At the r²SCAN level, Y2FeSn4 in Amm2 shows an Y 4d PDOS per atom integrated over occupied states of 2.2, an occupied Y 4d band center relative to the Fermi level of -2.26 eV, a Fe 3d PDOS per atom integrated over occupied states of 6.9, an occupied Fe 3d band center relative to the Fermi level of -2.51 eV, a Sn 5s PDOS per atom integrated over occupied states of 1.4 and an occupied Sn 5s band center relative to the Fermi level of -7.66 eV. At the r²SCAN level, orthorhombic BCCa3Cl2N in Pnma shows an E(VB) − E(VB−1) of 0.00 eV. According to r2SCAN+rVV10, C24H18N6 in P-1 has an E(VB) − E(VB−1) of 0.44 eV. At the r2SCAN shifted to the HSE06 gap with spin–orbit coupling level, tetragonal BrF2ISr2 in P4mm shows a photon energy at which the direct absorption coefficient reaches 1 μm⁻¹ of 5.66 eV, a computed blueshift of the absorption onset from the bandgap of 0.24 eV, a photon energy at which the direct absorption coefficient reaches 10 μm⁻¹ of 6.27 eV, a 589 nm absorption coefficient due to k-conserving transitions of 0.00 per μm and a η_max of an ideal 0.5 μm thick solar cell (direct transitions only) of 0.0 %. According to r2SCAN+U+rVV10, monoclinic Br4CsOW in C2 has a volume per atom of 29.2 A^3/atom. According to r2SCAN+rVV10, monoclinic C4H4BrCuO4PS in P21/c has a first-neighbor distance r(C–Br) of 1.89 Å. At the r²SCAN level, tetragonal SrGa4 intermetallic in I4/mmm shows a formation enthalpy of -0.48 eV per atom. According to r²SCAN, orthorhombic manganese copper tin germanide (Mn2CuSnGe) in Pmma has a Drude plasma frequency of 2.98 eV, an rms band velocity at the Fermi level of 3.70 ×10⁵ m/s, a resistivity–mean free path product (ρλ) of 22.4 ×10⁻¹⁶ Ω m², a minimum plasma energy ħω_p of 1.99 eV, a max. plasma freq. of 3.65 eV and an electrical resistivity times electron mean free path (ρ·λ) for transport along the best axis of 17.7 ×10⁻¹⁶ Ω m². At the r²SCAN level, BiRh(SeO3)3 in P212121 shows a Bi 6s PDOS per atom integrated over occupied states of 1.8, a normalized first moment of the occupied Bi 6s projected density of states about the VBM of -9.28 eV, a Bi 6p PDOS per atom integrated over occupied states of 1.2, a normalized first moment of the occupied Bi 6p projected density of states about the VBM of -4.80 eV, a Rh 4d PDOS per atom integrated over occupied states of 7.2 and a normalized first moment of the occupied Rh 4d projected density of states about the VBM of -2.03 eV. According to r²SCAN, the 119Sn Mössbauer spectrum of orthorhombic LaRh2Sn intermetallic in Pmmn has a chemical isomer shift of tin relative to SnO2 or CaSnO3 of 1.59 mm/s, a quadrupolar splitting for Sn of -0.89 mm/s, a principal component of the electric field gradient at the tin site of 10.3 ×10²¹ V/m² and an asymmetry parameter of the electric field gradient at Sn of 0.46. At the r²SCAN level, orthorhombic O13Sb6 in Imm2 shows a computed derivative of the smallest direct gap with respect to ln V of -11.5 eV and an incompressibility K of 126 GPa. According to r²SCAN, trigonal AcO6PdTe in P-31c has a principal component of the electric field gradient at the actinium site of -26.9 ×10²¹ V/m², an asymmetry parameter of the electric field gradient at Ac of 0.18, a principal component of the electric field gradient at the tellurium site of -2.96 ×10²¹ V/m², an asymmetry parameter of the electric field gradient at Te of 0.84, a principal component of the electric field gradient at the oxygen site of -11.7 ×10²¹ V/m² and an asymmetry parameter of the electric field gradient at O of 0.65.